Calculated properties

We ran rev-vdW-DF2 on the reaction RhO(MeCp)* → Rh(MeCp)* + O* on Rh(100) (remark: this method puts whole depositions too far uphill; a bond is so stretched that an adsorbate may be little more than its pieces; a ligand is bound by another atom than usual; an adsorbate's ring lies on the surface, and has nearly left its metal) and found that its reaction energy (each species adsorbed separately) is -0.22 eV.